Calculated properties

La₂Ir₄GeSi₃ (P-4m2, no. 115) was studied in DFT-HSE06 (remark: doubtful), where its DOS near EF (about ±0.2 eV) equals 0.438 states/eV per atom.

Within DFT (LDA), TiPt₂Se₅Te (P3m1, no. 156) is found to have a DOS near EF (about ±0.2 eV) of 0.282 states/eV per atom.

CrNbO3 (R-3c) was studied in v2-sregTM, where its DOS near EF (about ±0.2 eV) equals 0.568 states/eV per atom, its spin polarization ratio near the Fermi energy equals 69.69 % and its maximum atom-resolved spin moment equals 3.868 Bohr magnetons.

RhPd2Pt2 (C2/m) was studied in rSCAN, where its DOS near EF (about ±0.2 eV) equals 1.806 states/eV per atom.

Zr₃AlN (Cmcm, no. 63) (+3% uniaxial strain along [001], other dimensions held) was studied in DFT (LDA), where its DOS near EF (about ±0.2 eV) equals 0.633 states/eV per atom.

Within DFT-r2SCAN, SnMoS₂Se₂ (Pm, no. 6) (at 2 GPa) is found to have a DOS near EF (about ±0.2 eV) of 0.304 states/eV per atom.

A15 Nb3Si (Pm-3n) (+2.4% biaxial strain in the (111) plane) was studied in DFT-r2SCAN, where its DOS near EF (about ±0.2 eV) equals 1.226 states/eV per atom, its energy relative to the unstrained structure equals 14.15 meV/atom and its half-trace of the in-plane stress tensor (compression negative) equals 5.741 GPa.

FeIr₄In₃ (P4/mmm, no. 123) (+1.2% biaxial strain in the (001) plane) was studied in DFT-r2SCAN, where its DOS near EF (about ±0.2 eV) equals 0.351 states/eV per atom, its spin polarization ratio near the Fermi energy equals -30.31 %, its maximum atom-resolved spin moment equals 3.528 Bohr magnetons, its M_orb for the most magnetic atomic species equals 0.096 Bohr magnetons, its energy relative to the unstrained structure equals 1.723 meV/atom and its half-trace of the in-plane stress tensor (compression negative) equals 0.957 GPa.

TaIr (Pnma, no. 62) was studied in r²SCAN+rVV10, where its DOS near EF (about ±0.2 eV) equals 0.412 states/eV per atom.

Sc₃Zn₂In (P4/mmm, no. 123) was studied in HSE03, where its DOS near EF (about ±0.2 eV) equals 0.488 states/eV per atom.

Ni₄Ag₃ (I4/mmm, no. 139) was studied in DFT-HSE06, where its DOS near EF (about ±0.2 eV) equals 0.287 states/eV per atom, its spin polarization ratio near the Fermi energy equals -15.10 % and its maximum atom-resolved spin moment equals 0.827 Bohr magnetons.

Within DFT-PBEsol, Fe₇Co (Pmmm, no. 47) is found to have a DOS near EF (about ±0.2 eV) of 0.842 states/eV per atom, a spin polarization ratio near the Fermi energy of 30.02 %, a maximum atom-resolved spin moment of 2.475 Bohr magnetons, a magnetocrystalline anisotropy energy (positive for an easy axis) of -0.001 meV/atom, a magnetocrystalline anisotropy energy per unit volume (positive values favor an easy axis) of -0.009 MJ/m³ and a M_orb for the most magnetic atomic species of 0.046 Bohr magnetons.

Co₅PdNi₂ (R3m, no. 160) (at 15 GPa) was studied in SOGGA, where its DOS near EF (about ±0.2 eV) equals 1.146 states/eV per atom, its spin polarization ratio near the Fermi energy equals -71.22 % and its maximum atom-resolved spin moment equals 1.685 Bohr magnetons.

Within optB86b-vdW, Ba₂IrO₆ (Fm-3m, no. 225) is found to have a DOS near EF (about ±0.2 eV) of 0.629 states/eV per atom.

Within GAM, Nb₈Re (I4/mmm, no. 139) (at 16 GPa) is found to have a DOS near EF (about ±0.2 eV) of 1.061 states/eV per atom.

Within HSEsol, RuGe (P6/mmm) (on the lattice of FeGe) is found to have a DOS near EF (about ±0.2 eV) of 0.377 states/eV per atom, a spin polarization ratio near the Fermi energy of -42.18 % and a maximum atom-resolved spin moment of 1.006 Bohr magnetons.

NbSn (I4/mmm, no. 139) was studied in r²SCAN+rVV10, where its DOS near EF (about ±0.2 eV) equals 0.664 states/eV per atom and its ⟨vF⟩ equals 3.593 10⁵ m/s.

HgSnSTe (I-4m2, no. 119) was studied in DFT-PBEsol, where its DOS near EF (about ±0.2 eV) equals 0.293 states/eV per atom.

CaRhCl6 (R-3) (+1.12% shear strain between [0001] and [11-20]) was studied in DFT-r2SCAN, where its DOS near EF (about ±0.2 eV) equals 0.804 states/eV per atom, its energy relative to the unstrained structure equals 0.181 meV/atom and its shearing stress (τ) equals 0.220 GPa.

Within SOGGA, Mn₃Ni₅ (Cmmm, no. 65) (-1% uniaxial strain along [010]) is found to have a DOS near EF (about ±0.2 eV) of 0.866 states/eV per atom, a spin polarization ratio near the Fermi energy of 19.16 % and a maximum atom-resolved spin moment of 3.275 Bohr magnetons.

Within DFT-r2SCAN, Ba₅In (P4/mmm, no. 123) (-1% uniaxial strain along [100]) is found to have a DOS near EF (about ±0.2 eV) of 1.425 states/eV per atom, an energy relative to the unstrained structure of 0.436 meV/atom and a uniaxial tensile stress (negative in compression) of -0.211 GPa.

FeCo₃Ge (Cmcm, no. 63) (at 2 GPa) was studied in DFT-r2SCAN, where its DOS near EF (about ±0.2 eV) equals 0.527 states/eV per atom, its spin polarization ratio near the Fermi energy equals -37.68 % and its maximum atom-resolved spin moment equals 3.038 Bohr magnetons.

Within WC, PdPtNi6 (P-6m2) (no spin) is found to have a DOS near EF (about ±0.2 eV) of 3.000 states/eV per atom.

Ag₂CaGe (Fm-3m, no. 225) was studied in OFR2, where its DOS near EF (about ±0.2 eV) equals 0.210 states/eV per atom and its ⟨vF⟩ equals 8.553 10⁵ m/s.